When Ti6C2O2N (C2/m) is calculated with r2SCAN, the imaginary part of the dielectric constant due to interband transitions at 0.5 eV is 76, the imaginary part of the dielectric constant due to interband transitions at 0.75 eV is 52, the imaginary part of the dielectric constant due to interband transitions at 1 eV is 44, the imaginary part of the dielectric constant due to interband transitions at 1.25 eV is 32, the imaginary part of the dielectric constant due to interband transitions at 1.5 eV is 21 and the imaginary part of the dielectric constant due to interband transitions at 2 eV is 16.
We ran r2SCAN on Sc3Sn2 (P4/mbm) and found that its imaginary part of the dielectric constant due to interband transitions at 0.5 eV is 40, its imaginary part of the dielectric constant due to interband transitions at 0.75 eV is 36, its imaginary part of the dielectric constant due to interband transitions at 1 eV is 23, its imaginary part of the dielectric constant due to interband transitions at 1.25 eV is 14, its imaginary part of the dielectric constant due to interband transitions at 1.5 eV is 15 and its imaginary part of the dielectric constant due to interband transitions at 2 eV is 15.
We ran r2SCAN on PtSi2 (Cmce) and found that its imaginary part of the dielectric constant due to interband transitions at 0.5 eV is 42, its imaginary part of the dielectric constant due to interband transitions at 0.75 eV is 38, its imaginary part of the dielectric constant due to interband transitions at 1 eV is 27, its imaginary part of the dielectric constant due to interband transitions at 1.25 eV is 18, its imaginary part of the dielectric constant due to interband transitions at 1.5 eV is 18 and its imaginary part of the dielectric constant due to interband transitions at 2 eV is 14.
We ran r2SCAN on MgRu2Sn2 (P4/mbm) and found that its imaginary part of the dielectric constant due to interband transitions at 0.5 eV is 24, its imaginary part of the dielectric constant due to interband transitions at 0.75 eV is 26, its imaginary part of the dielectric constant due to interband transitions at 1 eV is 24, its imaginary part of the dielectric constant due to interband transitions at 1.25 eV is 22, its imaginary part of the dielectric constant due to interband transitions at 1.5 eV is 19 and its imaginary part of the dielectric constant due to interband transitions at 2 eV is 14.